First-principles data

ZrAl2O5 (space group Pmmn) | DFT-r2SCAN | proportion of the positive part of the thermal expansion coefficient α at 300 K cancelled by phonons with Grüneisen parameter γ < 0, from the r2SCAN functional 0.00 %
tellurobismuthite (Bi2Te3) | r2SCAN+rVV10 | proportion of the positive part of the thermal expansion coefficient α at 300 K cancelled by phonons with Grüneisen parameter γ < 0, from the r2SCAN functional 1 %